DFT results

Calculations on Y4NbN5 (I4) with r²SCAN yield an Y 4d orbital occupancy per atom of 1.5, an occupied Y 4d band centre relative to EF of -3.85 eV, a Nb 4d orbital occupancy per atom of 3.2, an occupied Nb 4d band centre relative to EF of -4.15 eV, a N 2p orbital occupancy per atom of 4.1 and an occupied N 2p band centre relative to EF of -4.07 eV.
With r²SCAN, we obtain for Hf4Rh5In (P4/mmm) a Hf 5d orbital occupancy per atom of 2.8, an occupied Hf 5d band centre relative to EF of -3.36 eV, a Rh 4d orbital occupancy per atom of 8.3, an occupied Rh 4d band centre relative to EF of -3.31 eV, an In 5s orbital occupancy per atom of 1.1 and an occupied In 5s band centre relative to EF of -6.94 eV.
With r2SCAN+rVV10, we obtain for Fr2TeSe8 (P-1) a Te 5s orbital occupancy per atom of 2.0, a mean energy of the filled tellurium 5s states measured from the valence band edge of -11.04 eV, a Te 5p orbital occupancy per atom of 3.8, a mean energy of the filled tellurium 5p states measured from the valence band edge of -3.10 eV, a Se 4p orbital occupancy per atom of 4.3 and a mean energy of the filled selenium 4p states measured from the valence band edge of -3.62 eV.
Calculations on Cs2BaPb4 (Cmcm) with r²SCAN yield a Cs 5p orbital occupancy per atom of 6.0, an occupied Cs 5p band centre relative to EF of -10.69 eV, a Ba 5p orbital occupancy per atom of 6.0, an occupied Ba 5p band centre relative to EF of -14.65 eV, a Pb 6s orbital occupancy per atom of 1.7 and an occupied Pb 6s band centre relative to EF of -8.40 eV.
With r²SCAN, we obtain for Ca2IrCu3Ge4 (P-4m2) a Ge 4p orbital occupancy per atom of 3.3 and an occupied Ge 4p band centre relative to EF of -3.47 eV.
With r2SCAN+rVV10, we obtain for Ba3Zn2Sb2As2 (C2/m) a Ba 5p orbital occupancy per atom of 6.0, an occupied Ba 5p band centre relative to EF of -13.77 eV, a Zn 3d orbital occupancy per atom of 10, an occupied Zn 3d band centre relative to EF of -7.36 eV, a Sb 5s orbital occupancy per atom of 1.7 and an occupied Sb 5s band centre relative to EF of -9.19 eV.
With r²SCAN, we obtain for Ca2Pt4InGa3 (P-4m2) a Ga 4s orbital occupancy per atom of 1.3, an occupied Ga 4s band centre relative to EF of -6.85 eV, a Ga 4p orbital occupancy per atom of 2.4 and an occupied Ga 4p band centre relative to EF of -3.53 eV.
With r2SCAN+rVV10, we obtain for Sr5YS6 (C2/m) an Y 4d orbital occupancy per atom of 1.9, a S 3p orbital occupancy per atom of 5.3 and an occupied S 3p band centre relative to EF of -4.49 eV.
With r²SCAN, we obtain for CaAg6Ge2 (P4/mmm) an Ag 4d orbital occupancy per atom of 9.8, an occupied Ag 4d band centre relative to EF of -4.91 eV, a Ge 4s orbital occupancy per atom of 1.6, an occupied Ge 4s band centre relative to EF of -8.82 eV, a Ge 4p orbital occupancy per atom of 3.5 and an occupied Ge 4p band centre relative to EF of -2.98 eV.
With r²SCAN, we obtain for La12Y3Sc (P4/mmm) a La 5d orbital occupancy per atom of 2.4, an occupied La 5d band centre relative to EF of -0.96 eV, a La 4f orbital occupancy per atom of 0.1, an occupied La 4f band centre relative to EF of -0.65 eV, an Y 4d orbital occupancy per atom of 1.7 and an occupied Y 4d band centre relative to EF of -0.86 eV.
With r²SCAN, we obtain for La2Ni4IrGe3 (P-4m2) an Ir 5d orbital occupancy per atom of 8.0, an occupied Ir 5d band centre relative to EF of -2.88 eV, a Ge 4s orbital occupancy per atom of 1.4, an occupied Ge 4s band centre relative to EF of -9.08 eV, a Ge 4p orbital occupancy per atom of 3.1 and an occupied Ge 4p band centre relative to EF of -3.31 eV.
With r²SCAN, we obtain for Ti6TaRh5 (Immm) a Ti 3d orbital occupancy per atom of 2.8, an occupied Ti 3d band centre relative to EF of -2.53 eV, a Ta 5d orbital occupancy per atom of 4.4, an occupied Ta 5d band centre relative to EF of -1.85 eV, a Rh 4d orbital occupancy per atom of 8.3 and an occupied Rh 4d band centre relative to EF of -3.59 eV.
Calculations on RbSn2VF8 (P-1) with r2SCAN+U+rVV10 yield a Rb 4p orbital occupancy per atom of 6.0, a mean energy of the filled rubidium 4p states measured from the valence band edge of -9.82 eV, a Sn 5s orbital occupancy per atom of 1.7, a mean energy of the filled tin 5s states measured from the valence band edge of -3.91 eV, a Sn 5p orbital occupancy per atom of 0.9 and a mean energy of the filled tin 5p states measured from the valence band edge of -4.21 eV.
Calculations on Sc5Ga2Si (I4/mcm) with r²SCAN yield a Sc 3d orbital occupancy per atom of 1.8, an occupied Sc 3d band centre relative to EF of -1.50 eV, a Ga 4s orbital occupancy per atom of 1.2, an occupied Ga 4s band centre relative to EF of -6.57 eV, a Ga 4p orbital occupancy per atom of 2.7 and an occupied Ga 4p band centre relative to EF of -2.08 eV.
Calculations on AgInF5 (Immm) with r²SCAN yield an Ag 4d orbital occupancy per atom of 9.3, a mean energy of the filled silver 4d states measured from the valence band edge of -2.07 eV, an In 5s orbital occupancy per atom of 0.4, a mean energy of the filled indium 5s states measured from the valence band edge of -5.58 eV, an In 5p orbital occupancy per atom of 0.5 and a mean energy of the filled indium 5p states measured from the valence band edge of -3.66 eV.
With r²SCAN, we obtain for Mn2Pd6B (Fm-3m) a Mn 3d orbital occupancy per atom of 5.4, an occupied Mn 3d band centre relative to EF of -3.23 eV, a Pd 4d orbital occupancy per atom of 9.3, an occupied Pd 4d band centre relative to EF of -3.09 eV, a B 2p orbital occupancy per atom of 2.3 and an occupied B 2p band centre relative to EF of -5.25 eV.